DFT results

PET-MAD-S 1.6 (machine-learned potential) predicts that the gold copper germanide AuCuGe₂ (No. 164) (+2% isotropic strain within the (10-10) plane) has a mean atomic volume of 17.5 Å³/atom.

DFT (PBEsol) predicts that CoPd intermetallic (No. 25) (antiferromagnetic order between adjacent (010) planes) has a mean atomic volume of 12.7 Å³/atom.